When GaAl (space group No. 139) is calculated with r²SCAN, the E_form is 0.0 eV/atom.

When Ti2GaC MAX phase (space group P63/mmc) is calculated with r²SCAN, the E_form is -0.9 eV/atom.

We ran r2SCAN+rVV10 on Tl2CdInTe5 (space group No. 44) and found that its E_form is -0.3 eV/atom.

When Ti5Al2C2N (space group No. 166) is calculated with r²SCAN, the E_form is -1.0 eV/atom.

When AgSn4Te4I (space group No. 87) is calculated with r2SCAN+rVV10, the E_form is -0.3 eV/atom.

When B2 LaCd is calculated with r²SCAN, the E_form is -0.4 eV/atom.

We ran r²SCAN on K2Si4O9 (space group No. 5) and found that its E_form is -2.8 eV/atom. In experiments on K2Si4O9 (phase not stated), the formation enthalpy is -4315.8 kJ/mol (298 K).

When CaMgZr2N4 (space group No. 10) is calculated with r²SCAN, the E_form is -1.6 eV/atom.

When K2Au (space group Fd-3m) is calculated with GGA-PBE, the E_form is -0.2 eV/atom.

When CuNbCl6 (space group No. 143) is calculated with r2SCAN+D4, the E_form is -1.3 eV/atom.

We ran vdW-DF-cx on ThAl2C2 (space group No. 164) and found that its E_form is -0.4 eV/atom.

When Sr2SnCl6 (space group No. 189) is calculated with r2SCAN+rVV10, the E_form is -2.3 eV/atom.